Computed values

formula; method; remark; ZPE-uncorrected reaction energy (electronic energies only) [eV]; Gibbs free energy change at 200 °C for gaseous reactants and products each at 1 bar [eV]; Gibbs free energy change at 300 °C for gaseous reactants and products each at 1 bar [eV]; Gibbs free energy change at 400 °C for gaseous reactants and products each at 1 bar [eV]
Mo deposition reaction MoO2I2(g) + 3/2 HCHO(g) → Mo(s) + 3/2 CO2(g) + 1/2 H2O(g) + 2 HI(g); RPBE//rev-vdW-DF2; this method missed its lab check, putting depositions too far uphill; 0.30; -0.57; -0.73; -0.89